First-principles data

tetragonal Zn2Pd3TiH (P4/mmm)
functional: GGA-PBEsol
logarithmic average phonon frequency ω_log: 25.5 meV
clean-limit London penetration depth: 40 nm
intrinsic coherence length ξ0: 4643 nm
λ⟨ω²⟩: 991 meV²

trigonal Sn2I (P-3m1)
functional: r2SCAN with spin-orbit coupling
r²SCAN bandgap Eg with SOC: 0.04 eV